At the DFT (r2SCAN) level, Zr3Ge2AsSeS2 [Pmmn] shows a formation energy from the elements of -1.26 eV/atom.